When Cu2AgInTiSe4 (P-42m) is calculated with DFT (LDA) (remark: doubtful: the cell and its end members may not have kept one structure), the mixing enthalpy with respect to P-43m Ag3InTiSe4 and P-43m Cu3InTiSe4 is -22.74 meV atom⁻¹.